DFT results

optB88-vdW gives Cd1 N2 Sn1 (space group No. 122) a cell volume per atom of 16.4 Å^3/atom.